Computed values

Formula & Case & Functional & Remark & E$_{ads}$ (negative for stable adsorption) [eV] \\
\hline
EtOH adsorbed on amorphous SiO2 with 4.1 OH per nm² & molecular adsorbate, areal density 0.69 nm⁻² & RPBE-D3//r²SCAN+rVV10 & the same calculation in r2SCAN+rVV10 missed its lab check; one small patch, and a learned potential made the glass; the surface is metastable, as it has a lower form & -0.92 \\
(2,4-dimethylpentadienyl)(ethylcyclopentadienyl)ruthenium adsorbed on hydroxylated monoclinic HfO2(-111), with 2.3 terminal OH and 2.3 bridging OH per nm² & molecular adsorbate, areal density 0.76 nm⁻² & HSE06-D3//r²SCAN+rVV10 & not checked against measurements & -1.39 \\